Simulation summary

Formula  Case  Functional  Remark  Shortest bond length Ga-N [Å]  Longest bond length Ga-N [Å]  Bond length Ga-Pt (to the adsorbate) [Å]
bare GaN (101̄0) substrate  surface Ga atom (bonded to 3 N, and to Pt of the adsorbate; level with the adsorbate-free surface's top heavy atom) beside reacted Pt(MeCp)Me3 (split into C8H13Pt (on Ga and N) and CH3 (on Ga)), coverage 1.01 per nm²  r²SCAN+rVV10  other products may be lower  1.84  1.96  2.53